## (101)-oriented α-cristobalite SiO$_{2}$ with 4.9 single surface silanol groups per square nanometer, etch step (*O)Si(OH)3 + H2O(g) → *OH + Si(OH)4(g) (H2O breaking the last Si-O back bond, with a neighbouring group of the surface as the proton's relay; once the site has reacted with 2 H2O), 1.63 nm² supercell
r²SCAN+rVV10 results
Si-O distance at the transition state (a bond that the reaction forms): 1.73 Å
O-H distance at the transition state (a bond that the reaction forms, shorter of two): 1.02 Å
O-H distance at the transition state (a bond that the reaction forms, longer of two): 1.27 Å
O-H distance at the transition state (a bond that the reaction breaks, shorter of two): 1.17 Å
O-H distance at the transition state (a bond that the reaction breaks, longer of two): 1.59 Å
scissile Si–O bond length in the transition structure: 1.83 Å